Calculated properties

zinc-blende GaSb [F-43m], Be on Ga's site | r2SCAN+rVV10 with HSE06 band edges + a hydrogenic model with r2SCAN's band mass (remark: an unsure finite-size correction; spin-orbit coupling matters here, and is left out; this method missed its lab check) | (1−/0) thermodynamic transition level above the valence band edge 0.02 eV | (1−/0) thermodynamic transition level below the conduction band edge 0.86 eV
Ga7AlAs8 [F-43m], Pd on Al's site, an ordered alloy | DD-RSH-CAM (remark: spin-orbit coupling matters here, and is left out; less sure for a partly filled d or f shell) | (0/1+) thermodynamic transition level above the valence band edge 0.22 eV | (0/1+) thermodynamic transition level below the conduction band edge 1.49 eV | (1−/0) thermodynamic transition level above the valence band edge 0.62 eV | (1−/0) thermodynamic transition level below the conduction band edge 1.09 eV
monoclinic Ga₂O₃, N_O–Gaᵢ, in its lowest form at each charge | HSE06 hybrid DFT (remark: its two charges lie on unlike sites or axes; not checked against measurements) | (0/2+) thermodynamic transition level above the valence band edge 4.15 eV | pressure dependence of the (+2/0) level above EV, d(ET − EV)/dP 16 meV/GPa | pressure coefficient of the energy separation from the (+2/0) level up to the CBM 30 meV/GPa
wurtzite AlN, Y_Al–Zn_Al, in its lowest form at each charge | HSE06 hybrid DFT (remark: its two charges lie on unlike sites or axes; not checked against measurements) | (0/1+) thermodynamic transition level above the valence band edge 0.19 eV | pressure dependence of the (+1/0) level above EV, d(ET − EV)/dP -4 meV/GPa | pressure coefficient of the energy separation from the (+1/0) level up to the CBM 48 meV/GPa
cubic La₂O₃, Al_La center, on the 24d site with 6 O neighbours at a mean 2.45 Å | DD-RSH-CAM (remark: r2SCAN misplaces the host's 4f levels; the host's gap may be too wide) | (2−/1−) thermodynamic transition level above the valence band edge 5.80 eV | (2−/1−) thermodynamic transition level below the conduction band edge 0.41 eV
MgAl2O4 spinel [Fd-3m], K on Mg's site | DD-RSH-CAM (remark: the carriers may be the host's own; a charge may not be stable; the host's gap may be too wide; this method missed its lab check) | (1+/2+) thermodynamic transition level above the valence band edge 1.88 eV | (1+/2+) thermodynamic transition level below the conduction band edge 7.36 eV | (0/1+) thermodynamic transition level above the valence band edge 2.47 eV | (0/1+) thermodynamic transition level below the conduction band edge 6.76 eV
diamond cubic Si, Ge_Si–N_Si, net spin 1 μB at charge 0 and 0 μB at charge -1 | DD-r2SCAN | (1−/0) thermodynamic transition level above the valence band edge 0.87 eV | (1−/0) thermodynamic transition level below the conduction band edge 0.28 eV
GaAl7N8 [Cm], Re on Ga's site, an ordered alloy | HSE06 hybrid DFT (remark: spin-orbit coupling matters here, and is left out; less sure for a partly filled d or f shell; a charge may not be stable; the host's gap may be too narrow) | (3+/4+) thermodynamic transition level above the valence band edge 0.04 eV | (3+/4+) thermodynamic transition level below the conduction band edge 5.19 eV | (2−/1−) thermodynamic transition level above the valence band edge 4.93 eV | (2−/1−) thermodynamic transition level below the conduction band edge 0.30 eV